Computed values

At the HISS+SOC level, Ba2Ca3Bi2O2 [P-4m2] (remark: doubtful: the cell and its end members may not have kept one structure) shows a formation energy referenced to the P4/mmm phases of Ba5Bi2O2 and Ca5Bi2O2 of 59.05 meV per atom.